[HSE06] Li2TiO3 (space group Cmc21, No. 36): calculated energy gap = 5.94 eV
[r2SCAN] KCu3Se2 (space group P-3m1, No. 164): calculated energy gap = 1.32 eV